First-principles data

AlCo (space group P2_13), neutral cobalt antisite on the aluminum site, 32-atom simulation cell
functional: DFT-r2SCAN
remark: doubtful: the average over energy may be far from the value at the Fermi level itself, and can even change the other way
DOS within ~0.4 eV of EF: 0.686 states/eV per atom

AgTh2 (101) (space group I4/mcm), 9.1 Å thick film
functional: DFT-PBEsol
γ_surf: 1.4 J/m^2